DFT results

| compound | space group | system | method | remark | electron density-of-states effective mass (HSE06) [m_e] |
|---|---|---|---|---|---|
| tin niobate | C2/c | - | HSE06 with spin-orbit coupling where it matters, at 300 K | - | 5.00 |
| thortveitite-type indium disilicate | - | carriers: electrons | HSE06 with spin-orbit coupling where it matters, at 300 K | - | 0.38 |
| beta-hafnium molybdate | - | - | HSE06 with spin-orbit coupling where it matters, at 300 K | - | 1.59 |
| Ba5Bi3O | I4/mcm | - | HSE06 with spin-orbit coupling where it matters, at 300 K | without spin-orbit coupling | 3.10 |